We ran DFT-PBE on a (0 1 0)-oriented surface of PtNiSi₂ (space group Pmc2₁) (d_slab = 17.6 Å) and found that its WF is 4.70 eV.
When a (0 1 0)-oriented surface of W₂MoCrN₄ (space group Cm) (d_slab = 5.7 Å) is calculated with DFT (r2SCAN) (remark: doubtful), the WF is 4.52 eV.
We ran DFT-PBEsol on a (1 1 0)-oriented surface of FeCoPtNi (space group Pmm2) (d_slab = 4.2 Å) and found that its WF is 5.21 eV.
We ran rev-vdW-DF2 on a (1 0 0)-oriented surface of PtNiSiGe (space group P2₁) (d_slab = 10.8 Å) and found that its WF is 4.97 eV.
We ran DFT-PBE on the (001) surface of WGe2 (space group I4/mmm) (4.1 Å film) and found that its WF is 4.51 eV.
We ran revPBE on a (0 1 0)-oriented surface of ordered NiGe₀.₅Si₀.₅ (space group Pmc2₁) (d_slab = 5.7 Å) and found that its WF is 3.92 eV.
When a (1 0 0)-oriented surface of ordered W₀.₅Mo₀.₅ (space group Cmmm) (d_slab = 11.1 Å) is calculated with vdW-DF-cx, the WF is 3.51 eV.
When a (112̄0)-oriented surface of Pb₂CGe (space group R3m) (d_slab = 8.2 Å) is calculated with DFT-PBE (remark: doubtful: the cells may differ in a second way, such as a distortion that only some of them made, so their differences needn't come from the stated change), the WF is 3.78 eV.
When a nanosheet of ordered SnTe₁.₅Se₀.₅ is calculated with DFT-PBE, the WF is 4.95 eV.
We ran WC on a sheet of ZrTe2 (space group P-3m1) (3 layers) and found that its WF is 4.96 eV.
When the (010) surface of TiIrSi2 (space group P21/m) (4.0 Å film) is calculated with DFT-PBEsol, the WF is 4.93 eV.
When a (001) film of HfVGe (about 7 Å thick (on the ordered crystal's own axes), with Ga for the outermost Ge) is calculated with MS2, the WF is 3.60 eV.
We ran DFT-PBE on a (1 0 0)-oriented surface of HfNi₂Si₂ (space group I4/mmm) (d_slab = 5.6 Å) and found that its WF is 4.61 eV.
When a (112̄0)-oriented surface of RuPdSi₄ (space group R3̄m) (d_slab = 4.0 Å) is calculated with AM05, the WF is 4.66 eV.
We ran DFT-PBEsol on a (112̄0)-oriented surface of ζ-Nb₄C₃ (d_slab = 4.7 Å) and found that its WF is 3.75 eV.
We ran DFT-PBE on a (112̄0)-oriented surface of ordered Ge₀.₅Sn₀.₅C (space group R3m) (d_slab = 3.4 Å) and found that its WF is 4.13 eV.
When a (1 0 0)-oriented surface of TiCoSi (space group Pnma) (d_slab = 12.2 Å) is calculated with DFT-PBE, the WF is 4.80 eV.
We ran DFT-PBEsol on a (1 0 0)-oriented surface of HfZrN (space group Cmmm) (d_slab = 15.0 Å) and found that its WF is 3.56 eV.
When a (1 0 1)-oriented surface of CuO (cupric oxide) (space group P4₂/mmc) (d_slab = 5.1 Å) is calculated with DFT (LDA), the WF is 6.00 eV. Measurements on CuO (C2/c) find a work function of 5.34 eV (photoelectric threshold of semiconductor, surface possibly not fully clean).
We ran PBE+D3(BJ) on a nanosheet of HfSeTe (space group P3m1) (5-layer slab) and found that its WF is 4.86 eV.
We ran DFT-PBE on a (0 0 1)-oriented surface of LiNiO₂ (lithium nickel oxide) (space group I4₁/amd) (d_slab = 6.2 Å) and found that its WF is 4.97 eV.
When a (1 1 0)-oriented surface of Fe₃MnPtNi (space group P4mm) (d_slab = 3.6 Å) is calculated with DFT (r2SCAN), the WF is 4.61 eV.
We ran DFT (LDA) on the (110) surface of C11b Cr2Al (space group I4/mmm) (4.1 Å film) (remark: doubtful) and found that its WF is 4.99 eV.
We ran DFT-PBE on a (1 0 0)-oriented surface of Cu₂MnSn (space group Ama2) (d_slab = 6.4 Å) (remark: not the ground state) and found that its WF is 4.24 eV.